Computed values

Q: What does r2SCAN+rVV10 give for Na$_{4}$TeO$_{5}$ (P$\bar{1}$)?
A: The calculated density is 4.20 g cm⁻³, the energy relative to competing phases is -88 meV atom⁻¹ and the cohesive energy is 3.88 eV/atom.

Task: estimate the DFT-r2SCAN result for CaB$_{2}$C$_{2}$ (100) (I4/mcm) (remark: about 2.6 eV more on a face of like energy).
Answer: semi-local DFT ionization potential (IP) 3.40 eV and electron affinity (semilocal DFT) 2.72 eV

Task: estimate the DFT-r2SCAN result for a neutral O vacancy defect in AlTa$_{2}$O$_{6}$ (P4$_{2}$/mnm) (O-rich limit).
Answer: formation energy E$_{f}$ 6.3 eV

Task: estimate the r2SCAN+rVV10 result for Lu$_{2}$MgSe$_{4}$ (Fd$\bar{3}$m).
Answer: calculated density 6.18 g cm⁻³, energy relative to competing phases -2 meV atom⁻¹ and cohesive energy 5.03 eV/atom

Task: estimate the G0W0 with spin-orbit coupling result for ordered GeTe$_{0.25}$Se$_{0.75}$ (R3m).
Answer: theoretical bandgap energy 0.3 eV

Q: What does RPBE give for ThCu$_{3}$ (10$\bar{1}$0) (P6$_{3}$/mmc) (slab: large)?
A: The RPBE-calculated sulfur adsorption energy ΔE_S* is -2.404 eV.

Task: estimate the DFT-PBEsol result for Y$_{2}$MgGe$_{2}$ (P4/mbm).
Answer: average volume per atom 22 Å^3/atom

Q: What does r2SCAN+rVV10 give for Ta$_{2}$MnAl$_{3}$ (R$\bar{3}$m)?
A: The site magnetic moment (max.) is 2.88 μ_B, the saturation magnetisation μ_0M_s is 0.00 T, the spin polarization ratio at the Fermi energy (absolute value) is 0.00 % and the energy of the lowest non-ferromagnetic order relative to the ferromagnetic state is -14 meV per magnetic atom.

Q: What does r2SCAN+rVV10 give for La2Ga4O9 (Pbam)?
A: The average volume per atom is 13 Å^3/atom.

Task: estimate the r2SCAN+U result for the (01-1) surface of Li2MnW2O8 (P-1).
Answer: specific surface energy 0.7 J m-2

Task: estimate the DFT-r2SCAN result for MgPt$_{5}$ (131) (Cmmm).
Answer: specific surface energy 1.7 J m-2

Task: estimate the the study of doping limits (r2SCAN+rVV10, against HSE06's band edges) result for BiInO$_{4}$ (P2/c).
Answer: p-type pinning energy relative to the VBM 1.69 eV and n-type doping limit (E$_{CBM}$ − E$_{F}$) -1.55 eV

Task: estimate the r2SCANh result for TlBa16Cu15O24 (Cm).
Answer: theoretical electronic band gap E$_{g}$ with SOC included 2.60 eV, calculated density 5.21 g cm⁻³ and energy relative to competing phases 38 meV atom⁻¹

Task: estimate the r2SCAN+rVV10 result for BiGaTeO$_{6}$ (0001) (P$\bar{3}$1c).
Answer: E$_{vac}$ − E$_{VBM}$ 5.5 eV

Q: What does DFT-r2SCAN give for HfZr$_{2}$O (Pnna)?
A: The net magnetic moment μ is 0.0 μ_B/atom.

Task: estimate the r2SCANh result for AgCu$_{7}$Ga$_{8}$O$_{16}$ (C2/m).
Answer: formation enthalpy -1.5 eV/atom

Q: What does DFT-r2SCAN give for Ni$_{3}$Sn (001) (Pmmn) (slab: large)?
A: The ΔE_O* (r2SCAN) is 0.33 eV.

Task: estimate the DD-RSH-CAM with spin-orbit coupling result for Ba$_{6}$La$_{2}$Al$_{4}$O$_{15}$ (Cc).
Answer: theoretical minimum direct energy gap less the fundamental gap with the dielectric-dependent range-separated hybrid DD-RSH-CAM 0.04 eV

Task: estimate the G0W0 with the Bethe-Salpeter equation (from r2SCAN) result for Mg4ZnO5 (I4/m) (remark: estimated for the indirect exciton, with the direct one at 6.55 eV).
Answer: theoretical E$_{g}$^opt (G0W0+BSE) 5.89 eV

Task: estimate the DFT-r2SCAN result for Zn$_{16}$Hf$_{15}$VO$_{48}$ (P1).
Answer: formation enthalpy -2.8 eV/atom

Q: What does DFT-r2SCAN give for Na$_{2}$Sm$_{2}$Ti$_{3}$O$_{10}$ (I4/mmm)?
A: The calculated density is 5.26 g cm⁻³ and the energy relative to competing phases is 46 meV atom⁻¹.

Task: estimate the DFT-r2SCAN result for Pr$_{2}$WC$_{2}$ (P4$_{2}$/mnm).
Answer: bulk modulus 133 GPa

Task: estimate the DFT-r2SCAN result for BaNb$_{5}$O$_{8}$ (P4/m).
Answer: average volume per atom 13 Å^3/atom

Q: What does DFT-r2SCAN give for high-temperature V$_{3}$O$_{5}$ (C2/c)?
A: The formation enthalpy is -2.7 eV/atom.
As measured, V3O5 (P2/c) has a formation enthalpy of -1933 kJ/mol, or -2.5043 eV/atom (298 K).